Calculated properties

## IrO2 (space group P4_2/mnm), [001] axis strained uniaxially by -2%
WC results
computed band gap: 0.00 eV
expt.: unstrained IrO2 (rutile, P42/mnm): band gap 0 eV (metallic, no gap)

## Ga3AlPAs3 (space group Pm)
GGA-PBEsol results
lattice constant a: 5.608 Å
lattice constant b: 3.967 Å
lattice constant c: 7.937 Å
density: 4.626 g/cm³
mean distance to the nearest neighbour: 2.408 Å
β of the conventional cell: 90.03 °